- near-interface O vacancy in SiO2/Si3N4, 5.2 Å into the amorphous SiO2 from interface 2, at a site bonded to 2 Si: TASK (remark: one site in one model; one charge is only metastable; the same calculation in HSE06 missed its lab check) Fermi level above the amorphous Si3N4 VBM at which charge states +1 and 0 have equal formation energy -0.86 eV